Computed values

Sc$_{4}$WRu$_{5}$ [P4/mmm] | DFT (r2SCAN) | D(E) averaged from about 0.2 eV below to about 0.2 eV above E$_{F}$ 0.517 states/eV per atom
RuWO$_{5}$ [Pmma], (100) facet, 5.8 Å film | mBEEF | D(E) averaged from about 0.2 eV below to about 0.2 eV above E$_{F}$ 0.587 states/eV per atom
MnPt$_{3}$ [P6$_{3}$/mmc], (0001) facet, 4.5 Å film | DFT (PBEsol) | D(E) averaged from about 0.2 eV below to about 0.2 eV above E$_{F}$ 1.214 states/eV per atom | largest local magnetic moment (spin contribution) 3.868 μ_B
La$_{2}$NiGa$_{6}$ [Fm-3m], (110) facet, 9.4 Å film | hybrid DFT (HSE06) | D(E) averaged from about 0.2 eV below to about 0.2 eV above E$_{F}$ 0.316 states/eV per atom
Ti$_{3}$Mo$_{5}$ [C2/m], (010) facet, 6.7 Å film | DFT (r2SCAN) | D(E) averaged from about 0.2 eV below to about 0.2 eV above E$_{F}$ 1.179 states/eV per atom
Ag$_{2}$Cu$_{4}$Al [R3m] | r²SCAN+D3(BJ)-ATM | D(E) averaged from about 0.2 eV below to about 0.2 eV above E$_{F}$ 0.287 states/eV per atom
marcasite-type nickel diselenide [Pnnm], (001) facet, 5.4 Å film | DFT (r2SCAN) | D(E) averaged from about 0.2 eV below to about 0.2 eV above E$_{F}$ 0.572 states/eV per atom
PtAu [Cmmm], (100) facet, 6.9 Å film | EV93 | D(E) averaged from about 0.2 eV below to about 0.2 eV above E$_{F}$ 0.825 states/eV per atom
NiWP$_{2}$ [P6$_{3}$/mmc] | DFT (PBEsol) | D(E) averaged from about 0.2 eV below to about 0.2 eV above E$_{F}$ 0.271 states/eV per atom
Y$_{6}$Al$_{2}$C [Fm-3m], (111) facet, 11.1 Å film | DFT (r2SCAN) | D(E) averaged from about 0.2 eV below to about 0.2 eV above E$_{F}$ 0.610 states/eV per atom
ordered Si$_{0.5}$Sn$_{0.5}$ [Fmmm] | DFT (PBEsol) | D(E) averaged from about 0.2 eV below to about 0.2 eV above E$_{F}$ 0.110 states/eV per atom
CaY2Pd [P4/mmm], (110) surface, 7.5 Å film | hybrid DFT (HSE06) | D(E) averaged from about 0.2 eV below to about 0.2 eV above E$_{F}$ 0.713 states/eV per atom